Simulation summary

r²SCAN predicts that Zr2ZnGa [P4/mmm] has a Zr-site Vzz of 3.38 ×10²¹ V/m², an EFG asymmetry parameter η at the Zr site of 0.47, a modulus of the zirconium nuclear quadrupole coupling e²Qq/h of 14.4 MHz, a highest Zr NQR frequency of 4.14 MHz, a Zn-site Vzz of -4.44 ×10²¹ V/m² and an EFG asymmetry parameter η at the Zn site of 0.00.
r²SCAN predicts that Pd₄YAs₂ [P4₂/mnm, no. 136] has a formation energy of -0.8 eV atom⁻¹.